Computed values

single Ga adatom on clean Si(100)-p(2×2) with buckled dimers
functional: transition-state theory on HSE06//r2SCAN+rVV10 with r2SCAN+rVV10's prefactor
remark: the same calculation in r2SCAN+rVV10 missed its lab check on barriers; may depend on the cell and k-mesh
k<sub>hop</sub>,2 per path, second-easiest direction (T = 25 °C): 32000 s⁻¹
k<sub>hop</sub>,2 per path, second-easiest direction (T = 100 °C): 1.5e+06 s⁻¹
k<sub>hop</sub>,2 per path, second-easiest direction (T = 250 °C): 1.2e+08 s⁻¹
k<sub>hop</sub>,2 per path, second-easiest direction (T = 400 °C): 1.4e+09 s⁻¹

one Ru atom adsorbed on the Cu(110) slab with an applied equibiaxial tensile strain of 3%
functional: transition-state theory on PBEsol with r2SCAN+rVV10's prefactor
remark: not checked against measurements; the adatom is metastable, as it's lower once it enters or rearranges the surface
k<sub>hop</sub>,2 per path, second-easiest direction (T = 25 °C): 1.3e-19 s⁻¹
k<sub>hop</sub>,2 per path, second-easiest direction (T = 100 °C): 2.6e-13 s⁻¹
k<sub>hop</sub>,2 per path, second-easiest direction (T = 250 °C): 4.1e-06 s⁻¹
k<sub>hop</sub>,2 per path, second-easiest direction (T = 400 °C): 0.039 s⁻¹

single Rh atom adsorbed on Rh(110)
functional: transition-state theory on r2SCAN+rVV10 with PBEsol's prefactor
remark: this method missed its lab check on barriers; functionals disagree on its spin; the slab's magnetism may be an artefact
k<sub>hop</sub>,2 per path, second-easiest direction (T = 25 °C): 1.9e-15 s⁻¹
k<sub>hop</sub>,2 per path, second-easiest direction (T = 100 °C): 4.8e-10 s⁻¹
k<sub>hop</sub>,2 per path, second-easiest direction (T = 250 °C): 0.00070 s⁻¹
k<sub>hop</sub>,2 per path, second-easiest direction (T = 400 °C): 1.8 s⁻¹

lone Rh ad-atom directly on GaAs(110), with no layer in between
functional: transition-state theory on HSE06//r2SCAN+rVV10 with r2SCAN+rVV10's prefactor
remark: the same calculation in r2SCAN+rVV10 missed its lab check on barriers; it lies within the top layers, so is no ordinary adatom
k<sub>hop</sub>,2 per path, second-easiest direction (T = 25 °C): 1.8e-14 s⁻¹
k<sub>hop</sub>,2 per path, second-easiest direction (T = 100 °C): 3.1e-09 s⁻¹
k<sub>hop</sub>,2 per path, second-easiest direction (T = 250 °C): 0.0028 s⁻¹
k<sub>hop</sub>,2 per path, second-easiest direction (T = 400 °C): 5.6 s⁻¹

a single Ru adatom on Mo(211)
functional: transition-state theory on r2SCAN+rVV10
remark: this method missed its lab check on barriers; the program warned about an electronic state; the slab's magnetism may be an artefact
k<sub>hop</sub>,2 per path, second-easiest direction (T = 25 °C): 7.5e-19 s⁻¹
k<sub>hop</sub>,2 per path, second-easiest direction (T = 100 °C): 9.5e-13 s⁻¹
k<sub>hop</sub>,2 per path, second-easiest direction (T = 250 °C): 8.5e-06 s⁻¹
k<sub>hop</sub>,2 per path, second-easiest direction (T = 400 °C): 0.061 s⁻¹

a single Zn adatom on bare GaN(10-10)
functional: transition-state theory on HSE06//r2SCAN+rVV10 with r2SCAN+rVV10's prefactor
remark: the same calculation in r2SCAN+rVV10 missed its lab check on barriers
k<sub>hop</sub>,2 per path, second-easiest direction (T = 25 °C): 1.2 s⁻¹
k<sub>hop</sub>,2 per path, second-easiest direction (T = 100 °C): 600 s⁻¹
k<sub>hop</sub>,2 per path, second-easiest direction (T = 250 °C): 730000 s⁻¹
k<sub>hop</sub>,2 per path, second-easiest direction (T = 400 °C): 3.7e+07 s⁻¹